crystal, symmetry, case, functional, remark, result
monoclinic Ti₃Se₄, "C2/m, No. 12", dilute Al impurity, r2SCAN meta-GGA, it replaces Ti; with a chemical potential of -1.29 eV for the replaced atom, enthalpy of solution from the pure element 0.00 eV
Ca2AlF7, Pnma, "neutral F vacancy, site 4c at 0.1 0.25 0.63, F-rich", r2SCAN meta-GGA, -, energy of formation 7.0 eV
(101)-oriented monoclinic Zn₂MoO₇Se surface, "P2₁, No. 4", "terminated by O over O, Se (out of MoOSe), MoO (out of MoOSe), 2 O, ZnO₂ and Zn", r2SCAN meta-GGA, -, Δz of surface O (positive away from the slab center) -0.13 Å
(0001)-oriented rhombohedral NiLa₂Ba₂Te₂O₁₂ surface, "R-3, No. 148", "terminated by Ba over 3 O, from the bulk band edges", r2SCAN+U, -, ionisation energy 4.8 eV